Compound	Space group	Case	Method	Remark	Result	experiment
rhombohedral MgZnSn<sub>2</sub>O<sub>6</sub>	R3, no. 146	neutral O vacancy (V<sub>O</sub>) (site 1 of 2), 40-atom supercell	DFT-PBE	-	theoretical widest DOS gap near the Fermi level E<sub>F</sub> 1.449 eV; theoretical gap between the highest occupied and lowest unoccupied levels 1.449 eV	-
monoclinic In<sub>2</sub>Ga<sub>2</sub>As<sub>3</sub>Sb	Pm, no. 6	-	DFT-PBEsol	doubtful	Debye temperature Θ<sub>D</sub> from the average sound velocity 250.3 K	-
MoP	P3m1	neutral Mo vacancy, 36-atom cell, P-rich	DFT-PBE	-	formation energy 0.81 eV	-
beta-Si3N4	P63/m	(0001) surface, 5.8 Å film	PET-OMAD-S+D3(BJ) (machine-learned potential)	-	specific surface energy 3.12 J/m²	Si3N4 (phase not stated): mean surface energy = 1.8 J/m² (clean powder)